Formula; Symmetry; Case; Method; Remark; Result
Mg3Zn5Ge4; P-43m; -; HSE; -; volume 19.3 Å³ per atom
CaZrPt2Sn; I-4m2; -; r²SCAN; without LO-TO splitting; highest zone-center phonon 215 cm⁻¹
AgNO3; R-3c; +3% shear strain between [0001] and [11-20]; GGA-PBEsol; without LO-TO splitting; highest zone-center phonon 1297 cm⁻¹
La3In2; Immm, no. 71; -1.2% isotropic strain within the (010) plane; GGA-PBEsol; -; "density of states within about 0.2 eV of the Fermi level 0.863 states/eV per atom; energy relative to the unstrained cell 1.825 meV/atom; mean in-plane stress, positive in tension -0.868 GPa"